DFT results

Calculations on Se on Si's site next to Te on Si's site in diamond cubic Si [Fd-3m] (in its lowest form at each charge) with DFT-HSE06 (remark: a charge isn't stable at this strain) yield a change in formation energy at +2% biaxial strain in the (001) plane in the most favourable orientation (charge 0) of -377 meV.